Relaxed structures from a DFT study of the aqueous cleavage of the Ge-Si bond of GeH2(SiH3)-SiH3 (a cluster model of SiGe) by OH⁻; no further explicit waters

They can include metastable forms and fragments. Learned potentials proposed many of the starting structures.

The reactants' complex (1 Ge, 9 H, 1 O and 2 Si atoms, charge -1, singlet), relaxed in B3LYP-D4 in a continuum of water:
13
pbc="F F F"
Si 1.755 -1.078 0.286
Ge -0.44 -0.753 1.174
Si -1.687 0.967 0.082
O 1 1.609 -2.579
H 1.685 -1.529 -1.127
H 2.538 0.182 0.354
H 2.469 -2.117 1.076
H -1.223 -2.083 1.073
H -0.327 -0.41 2.678
H -1.845 0.662 -1.363
H -3.042 1.073 0.687
H -1.005 2.278 0.227
H 0.123 1.199 -2.568

The products' complex (1 Ge, 9 H, 1 O and 2 Si atoms, charge -1, singlet), relaxed in B3LYP-D4 in a continuum of water:
13
pbc="F F F"
Si -1.484 -1.511 -0.258
Ge -0.338 -0.728 1.714
Si 1.462 1.797 -1.16
O 1.397 -0.973 1.614
H -0.955 -0.874 -1.496
H -1.32 -2.984 -0.419
H -2.949 -1.235 -0.206
H -0.96 -1.477 2.942
H -0.706 0.779 1.925
H 1.801 0.459 -1.7
H 1.598 2.808 -2.24
H 0.067 1.799 -0.662
H 2.388 2.141 -0.054

An intermediate (1 Ge, 9 H, 1 O and 2 Si atoms, charge -1, singlet), relaxed in B3LYP-D4 in a continuum of water:
13
pbc="F F F"
Si -1.154 1.3 -0.46
Ge -0.924 -0.813 -1.562
Si 1.649 -0.317 1.609
O -0.354 -2.089 -0.387
H -1.807 1.125 0.862
H 0.158 1.969 -0.282
H -2.017 2.183 -1.294
H 0.086 -0.754 -2.733
H -2.265 -1.371 -2.082
H 1.069 0.774 2.508
H 2.598 -0.921 2.646
H 2.686 0.562 0.91
H 0.274 -1.649 0.264
